{"compound": "W3B", "space_group": "Cmcm", "method": "the Boltzmann equation for a metal (on r2SCAN's electron-phonon coupling, with PBEsol's spin-orbit correction)", "mean free path of electrons at 300 K in r2SCAN, with any correction for spin-orbit coupling [nm]": 2.8, "phonon-limited resistivity at 300 K [μΩ cm]": 61.28, "resistivity at 300 K of a square wire 8 nm wide in r2SCAN, with any correction for spin-orbit coupling [μΩ cm]": 56.2, "Drude lifetime of the electrons at 300 K in r2SCAN, with any correction for spin-orbit coupling [fs]": 6.4, "ratio of the highest to the lowest resistivity by direction in r2SCAN, with any correction for spin-orbit coupling": 1.84, "phonon-limited resistivity at 300 K along the best direction in r2SCAN, with any correction for spin-orbit coupling [μΩ cm]": 43.36}
{"compound": "PtAs", "space_group": "P-3m1", "method": "the Boltzmann equation for a metal (on r2SCAN's electron-phonon coupling, with PBEsol's spin-orbit correction)", "mean free path of electrons at 300 K in r2SCAN, with any correction for spin-orbit coupling [nm]": 10.7, "phonon-limited resistivity at 300 K in r2SCAN, with any correction for spin-orbit coupling [μΩ cm]": 11.00, "resistivity at 300 K of a square wire 8 nm wide in r2SCAN, with any correction for spin-orbit coupling [μΩ cm]": 20.6, "Drude lifetime of the electrons at 300 K in r2SCAN, with any correction for spin-orbit coupling [fs]": 10.6, "ratio of the highest to the lowest resistivity by direction in r2SCAN, with any correction for spin-orbit coupling": 1.92, "phonon-limited resistivity at 300 K along the best direction in r2SCAN, with any correction for spin-orbit coupling [μΩ cm]": 9.24}
{"compound": "RhCu8", "space_group": "I4/mmm", "method": "phonons alone in r2SCAN, at 300 K", "mean free path of electrons at 300 K in r2SCAN, with any correction for spin-orbit coupling [nm]": 21.5, "phonon-limited resistivity at 300 K in r2SCAN, with any correction for spin-orbit coupling [μΩ cm]": 4.51}
{"compound": "Ti2GeN", "space_group": "P6_3/mmc", "method": "phonons alone in r2SCAN, at 300 K", "mean free path of electrons at 300 K in r2SCAN, with any correction for spin-orbit coupling [nm]": 5.7, "phonon-limited resistivity at 300 K in r2SCAN, with any correction for spin-orbit coupling [μΩ cm]": 19.24}